DFT results

Compound & Symmetry & Case & Theory & Result \\
\hline
tetragonal Fe2Al3 & I4/mmm & (110) face, slab: large & the study of adsorption in BEEF-vdW (on RPBE's structures) & BEEF-vdW ensemble spread of the N* binding energy 0.25 eV \\
hexagonal Ta2Ni3Ga & P63/mmc & - & r²SCAN+rVV10 & volume per atom 13.1 Å3/atom \\